{"compound": "freestanding ZrO2 membrane with (101) faces and 6 cation layers, derived from the tetragonal P42/nmc polymorph", "system": "indexed on a 3.6 × 3.6 × 5.2 Å cell, with 2 H2O taken up on each face, doped with 1 Sr for Zr and 1 O vacancy per 45 Å² cell, dopants in the second cation layer", "method": "r²SCAN+rVV10", "remark": "not checked against measurements; includes a lasting rearrangement of the host", "average ECN of Sr": 7.6, "average nearest-neighbor bond length of Sr [Å]": 2.495, "average Bader charge of Sr [e]": 1.60, "minimum Sr–oxygen vacancy separation [Å]": 1.79, "mean change of the bond vectors well away from the dopants [Å]": 0.04}